DFT results

According to PBEsol, the point defect As_Se (next to 3 Zn) in a sheet of Bi2Se4Zn (25% As doping) (remark: doubtful) has a work function of 5.48 eV.
According to r2SCAN, a (1 0 0)-oriented surface of Co5Ru in C2/m (18.3 Å thin film) (remark: doubtful) has a work function of 5.14 eV.